crystal & space group & case & theory & lattice thermal conductivity along c at 100 K by the Boltzmann equation in r2SCAN [W/(m K)] \\
\hline
platinum selenide PtSe$_2$ & Fd-3m & temperature: 100 & r²SCAN & 97.38 \\